Simulation summary

When N trapped at a vacancy in Ta (space group Im-3m) (vacancies in equilibrium, under 1 bar each of NH3 and H2, if no compound forms) is calculated with RPBE on rescaled r2SCAN geometries (remark: not checked against measurements), the log10 of the nitrogen solubility (atoms per host atom) at 100 °C is -9.7 and the log10 of the nitrogen solubility (atoms per host atom) at 400 °C is -4.2. We ran r2SCAN+rVV10 on rescaled r2SCAN geometries on interstitial N in Mo2C (space group Pbcn) (N takes a site of C and pushes that atom out, under 1 bar of N2, if no compound forms) (remark: not checked against measurements; the lowest interstitial has a host atom off its site, which may take a high barrier to reach; in the undisturbed crystal it would dissolve less, bind to vacancies more strongly and perhaps move faster) and found that its log10 of the nitrogen solubility (atoms per host atom) at 100 °C is -11.1, its log10 of the nitrogen solubility (atoms per host atom) at 400 °C is -8.2 and its log10 of the nitrogen solubility (atoms per host atom) at 800 °C is -6.7. When the N–vacancy complex in gold (space group #225) (exposed to N2 gas at 1 bar, equilibrium vacancy population, compound formation suppressed) is calculated with r2SCAN+rVV10 on rescaled r2SCAN geometries (remark: not checked against measurements), the log10 of the nitrogen solubility (atoms per host atom) at 100 °C is -59.5, the log10 of the nitrogen solubility (atoms per host atom) at 400 °C is -34.4 and the log10 of the nitrogen solubility (atoms per host atom) at 800 °C is -22.7.